First-principles data

HISS run on SrPd3Si (P4/nmm), neutral Sr vacancy, 40-atom cell finished: D(E) averaged from about 0.4 eV below to about 0.4 eV above E_F = 0.307 states/eV per atom
HISS run on Sr4PtPd5P6 (Immm), neutral P interstitial, 32-atom cell finished: D(E) averaged from about 0.4 eV below to about 0.4 eV above E_F = 0.195 states/eV per atom